Calculated properties

We ran RPBE + transition-state theory with a kT/h prefactor on O-vacancy defect near the interface of an amorphous HfO2 film on amorphous In3GaZn2O8 (2.0 Å into the amorphous In3GaZn2O8 from interface 2, total charge 0, reaction: the O vacancy + H2 → 2 H on its cations) (remark: one path at one site in one model; only one step of a longer route, starting from an intermediate; not checked against measurements) and found that its log10 of the zero-point-corrected forward rate per second (at 125 °C) is 4.4, its log10 of the zero-point-corrected forward rate per second (at 400 °C) is 8.1, its log10 of the zero-point-corrected reverse rate per second (at 125 °C) is 5.6 and its log10 of the zero-point-corrected reverse rate per second (at 400 °C) is 8.8. When a regular Si-O bond adjacent to the HfSiO4/Si(001) interface (0.1 Å into the Si from interface 1, the upper (001) face of Si against HfSiO4, total charge 0, reaction: among the atoms of Si-O + H2O, a step that breaks O-H and forms Si-O and O-H) is calculated with r2SCAN+rVV10 + transition-state theory with a kT/h prefactor (remark: one path at one site in one model; a more direct path may be much lower; not checked against measurements), the log10 of the zero-point-corrected forward rate per second (at 125 °C) is -9.5, the log10 of the zero-point-corrected forward rate per second (at 400 °C) is -0.1, the log10 of the zero-point-corrected reverse rate per second (at 125 °C) is 6.1 and the log10 of the zero-point-corrected reverse rate per second (at 400 °C) is 9.1. When a regular Si-Si bond near the SiO2/strained-Si0.75Ge0.25(001) interface (lattice-matched in plane to Si) (1.5 Å into the Si0.75Ge0.25 from interface 1, total charge 0, reaction: Si-Si + H2O → Si-OH + H-Si) is calculated with HISS + transition-state theory with a kT/h prefactor (remark: one path at one site in one model; a route with other bond changes is lower; more than one step, with one saddle converged; HSE06 and r2SCAN have different tops; not checked against measurements), the log10 of the zero-point-corrected forward rate per second (at 125 °C) is -24.2, the log10 of the zero-point-corrected forward rate per second (at 400 °C) is -8.8, the log10 of the zero-point-corrected reverse rate per second (at 125 °C) is -25.2 and the log10 of the zero-point-corrected reverse rate per second (at 400 °C) is -9.4. When an O vacancy near the interface of amorphous ZrO2 on amorphous Al2O3 (5.2 Å into the amorphous Al2O3 from interface 1, total charge +2, reaction: H in the O vacancy + H on a nearby anion → the vacancy + H2) is calculated with HISS + transition-state theory with a kT/h prefactor (remark: one path at one site in one model; not checked against measurements), the log10 of the zero-point-corrected forward rate per second (at 125 °C) is 0.4 and the log10 of the zero-point-corrected forward rate per second (at 400 °C) is 5.7. We ran LC-ωPBE + transition-state theory with a kT/h prefactor on a near-interface Ge dangling bond with two Si and one Ge back-bonds at SiO2 on strain-relaxed Si0.5Ge0.5(001) (0.5 Å into the Si0.5Ge0.5 from interface 2, total charge 0, reaction: Ge• + HCl → Ge-Cl + H) (remark: one path at one site in one model; a route with other bond changes is lower; the released atom ends up bonded, not free; not checked against measurements) and found that its log10 of the zero-point-corrected forward rate per second (at 125 °C) is 0.5, its log10 of the zero-point-corrected forward rate per second (at 400 °C) is 5.8, its log10 of the zero-point-corrected reverse rate per second (at 125 °C) is -6.6 and its log10 of the zero-point-corrected reverse rate per second (at 400 °C) is 1.6. We ran r2SCAN+rVV10 + transition-state theory with a kT/h prefactor on a Si dangling bond (backed by three Si) near the interface of HfO2 on Si(001) (0.6 Å into the Si from interface 1, the upper (001) face of Si against HfO2, total charge 0, reaction: Si-H + HF → Si-F + H2) (remark: one path at one site in one model; not checked against measurements) and found that its log10 of the zero-point-corrected forward rate per second (at 125 °C) is -1.0, its log10 of the zero-point-corrected forward rate per second (at 400 °C) is 4.9, its log10 of the zero-point-corrected reverse rate per second (at 125 °C) is -7.1 and its log10 of the zero-point-corrected reverse rate per second (at 400 °C) is 1.3. When V_O near the a-HfO2/a-SiO2 interface, model 2 (1.8 Å into the amorphous HfO2 from interface 1, total charge 0, reaction: among the atoms of the O vacancy + H2, a step that breaks Hf-O, Hf-O, Hf-H, Hf-H, Hf-O and Hf-O and forms Hf-H, Hf-H, Hf-O and Hf-H) is calculated with r2SCAN + transition-state theory with a kT/h prefactor (remark: one path at one site in one model; a more direct path may be much lower; not checked against measurements), the log10 of the zero-point-corrected forward rate per second (at 125 °C) is 7.3, the log10 of the zero-point-corrected forward rate per second (at 400 °C) is 9.8, the log10 of the zero-point-corrected reverse rate per second (at 125 °C) is -2.7 and the log10 of the zero-point-corrected reverse rate per second (at 400 °C) is 3.9. When an N DB with two Ga back bonds and one Al back bond near the SiO2/Al0.25Ga0.75N interfaces on the polar faces (0.8 Å into the Al0.25Ga0.75N from interface 2, the N face, (000-1), of Al0.25Ga0.75N against SiO2, total charge 0, reaction: N-H → bare N + H on a nearby anion) is calculated with HSE06 + transition-state theory with a kT/h prefactor (remark: one path at one site in one model; not checked against measurements), the log10 of the zero-point-corrected forward rate per second (at 125 °C) is -3.1 and the log10 of the zero-point-corrected forward rate per second (at 400 °C) is 3.7. We ran HSE06 + transition-state theory with a kT/h prefactor on a threefold-coordinated Ge atom with one dangling bond and three Ge neighbours, near the interface between GeO2 and Ge(001) (0.9 Å into the Ge from interface 1, total charge 0, reaction: Ge-Cl + H2O → Ge-OH + HCl) (remark: one path at one site in one model; not checked against measurements) and found that its log10 of the zero-point-corrected forward rate per second (at 125 °C) is 2.7 and its log10 of the zero-point-corrected forward rate per second (at 400 °C) is 7.1. We ran HSE06 + transition-state theory with a kT/h prefactor on a Si dangling bond (backed by three Si, a centre of the Pb family) near the interface of interface model 3 of SiO2 on Si(001) (0.9 Å into the Si from interface 1, total charge 0, reaction: Si-H + HF → Si-F + H2) (remark: one path at one site in one model; not checked against measurements) and found that its log10 of the zero-point-corrected forward rate per second (at 125 °C) is -6.1 and its log10 of the zero-point-corrected forward rate per second (at 400 °C) is 1.9. When an O vacancy near the interface of amorphous Al2O3 on SnO(001) (7.6 Å into the SnO from interface 1, total charge +1, reaction: H in the O vacancy → the vacancy + H on a nearby anion) is calculated with r2SCAN+rVV10 + transition-state theory with a kT/h prefactor (remark: one path at one site in one model; not checked against measurements), the log10 of the zero-point-corrected forward rate per second (at 125 °C) is -8.4, the log10 of the zero-point-corrected forward rate per second (at 400 °C) is 0.5, the log10 of the zero-point-corrected reverse rate per second (at 125 °C) is 7.8 and the log10 of the zero-point-corrected reverse rate per second (at 400 °C) is 10.1. We ran r2SCAN+rVV10 + transition-state theory with a kT/h prefactor on an intact Si–O bond close to the SiO2/polar-face 4H-SiC interface (1.7 Å into the amorphous SiO2 from interface 1, the Si face, (0001), of 4H-SiC against SiO2, total charge 0, reaction: among the atoms of Si-O + HF, a step that breaks F-H and forms Si-F and O-H) (remark: one path at one site in one model; a more direct path may be much lower; not checked against measurements) and found that its log10 of the zero-point-corrected forward rate per second (at 125 °C) is 0.0 and its log10 of the zero-point-corrected forward rate per second (at 400 °C) is 5.5. When an intact Si–O bond near the interface of HfO2/SiO2 on Si0.75Ge0.25(001) strained to match Si (1.7 Å into the amorphous SiO2 from interface 1, the upper (001) face of Si0.75Ge0.25 against SiO2, total charge 0, reaction: among the atoms of Si-O + H2, a step that breaks Hf-H and H-H and forms O-H and Si-H) is calculated with HISS + transition-state theory with a kT/h prefactor (remark: one path at one site in one model; a more direct path may be much lower; not checked against measurements), the log10 of the zero-point-corrected forward rate per second (at 125 °C) is -26.5, the log10 of the zero-point-corrected forward rate per second (at 400 °C) is -10.2, the log10 of the zero-point-corrected reverse rate per second (at 125 °C) is 1.0 and the log10 of the zero-point-corrected reverse rate per second (at 400 °C) is 6.1.